First-principles data

Task: estimate the r2SCAN+SOC result for V_C⁰ (site 4 of 7) in TiNb3Hf3C7 in Cm, No. 8 (42-atom supercell).
Answer: D(E) averaged from about 0.4 eV below to about 0.4 eV above EF 0.254 states/eV per atom

Q: What does DFT (PBEsol) give for Zr_W in beta-WP2 (1/12 substitution)?
A: The D(E) averaged from about 0.4 eV below to about 0.4 eV above EF is 0.208 states/eV per atom.

Task: estimate the HSE06 hybrid DFT result for WGe2 in I4/mmm, No. 139.
Answer: D(E) averaged from about 0.4 eV below to about 0.4 eV above EF 0.150 states/eV per atom

Task: estimate the DFT (PBEsol) result for Ga2InZn9Ca3 in Fmm2, No. 42.
Answer: D(E) averaged from about 0.4 eV below to about 0.4 eV above EF 0.408 states/eV per atom and mixing enthalpy with respect to I4mm CaZn3Ga and I4mm CaZn3In -0.647 meV per atom

Q: What does DFT-LDA give for a neutral Ti-on-Sr antisite in Sr2TiRuO6 in Fm-3m (40-atom cell)?
A: The D(E) averaged from about 0.4 eV below to about 0.4 eV above EF is 0.418 states/eV per atom, the spin polarisation near the Fermi level is -18.79 %, the net spin magnetisation per cell is 3.756 μB and the largest local spin magnetic moment μ_spin is 0.801 μB.

Task: estimate the HSE06 hybrid DFT result for a neutral Ti vacancy (next to 6 Al, 2 Cu and 4 Ti) in Ti6CuAl5 in Cmmm (36-atom cell).
Answer: D(E) averaged from about 0.4 eV below to about 0.4 eV above EF 0.618 states/eV per atom

Task: estimate the r2SCAN meta-GGA result for AgSc6Te2 in P-62m, No. 189.
Answer: D(E) averaged from about 0.4 eV below to about 0.4 eV above EF 0.987 states/eV per atom

Task: estimate the r2SCAN meta-GGA result for Ba_Ca⁰ in Ca2SrBa9 in P4/mmm, No. 123 (24-atom supercell).
Answer: D(E) averaged from about 0.4 eV below to about 0.4 eV above EF 1.395 states/eV per atom

Q: What does DFT (PBEsol) give for Nb substituting for W (next to 12 V and 2 W) in V13W3 in Amm2 (1 in 6)?
A: The D(E) averaged from about 0.4 eV below to about 0.4 eV above EF is 1.402 states/eV per atom.

Task: estimate the HSE06 hybrid DFT result for V_Mo⁰ in MoTaS3Se in P-3m1, No. 164 (36-atom supercell).
Answer: D(E) averaged from about 0.4 eV below to about 0.4 eV above EF 0.289 states/eV per atom

Task: estimate the rMS-RPBEl result for Ga_Al in AlFeMnMoV in R3m, No. 160 (1/7 substitution).
Answer: D(E) averaged from about 0.4 eV below to about 0.4 eV above EF 0.571 states/eV per atom

Q: What does DFT-LDA give for Cr substituting for Mo (site 1 of 2) in ZrV3Mo2N6 in P3m1 (16.7% Cr)?
A: The D(E) averaged from about 0.4 eV below to about 0.4 eV above EF is 0.543 states/eV per atom.